Simulation summary

crystal, symmetry, case, expt., method, remark, E_f [eV/atom]
Mn2Se3, R-3, -, -, r²SCAN, doubtful: it includes the strain energy of another functional's geometry, -0.57
ordered InBr0.8I0.2, C2/m, -, -, OFR2, doubtful: it includes the strain energy of another functional's geometry, -0.72
ordered Ta0.25Nb0.75Fe2, R3m, FM, -, rVV10, doubtful, -0.18
Ni2Au7, P-31m, -, -, HSE06, doubtful: it includes the strain energy of another functional's geometry, 0.13
ZnAl2O4, P-42m, -, "ZnAl2O4 (cubic, Fd-3m): formation enthalpy -2067 kJ/mol", RPA@r2SCAN, doubtful: it includes the strain energy of another functional's geometry, -2.77
TiO2-II, Pbcn, -, TiO2 (phase not stated): formation enthalpy -939.7 kJ/mol (298.15 K), HSE06, -, -3.23
WSSe, Pm, -, -, PET-OMat-S (machine-learned potential), doubtful: it includes the strain energy of another functional's geometry, -0.67
IrPtNiGa, P4/nmm, -, -, HSE06, doubtful, -0.51
AlSiSb, P-3m1, -, -, r²SCAN, -, 0.05
Y6CdMgSi4, P4/mmm, -, -, MACE-MPA-0 (machine-learned potential), -, -0.43
BiAlCa2O6, I4/m, -, -, HSE06, -, -2.30
CdCu2SiS4, Ama2, -, -, PBEsol, -, -0.41
Ga5Ni2Pt2Ru, P4mm, -, -, PBEsol, -, -0.44
Ti5CuNi2, Imm2, -, -, HSE06, -, -0.03
V2NbWC3, R3m, -, -, HSE06, -, -0.43
Ta2P, I4/mcm, -, -, r²SCAN, -, -0.67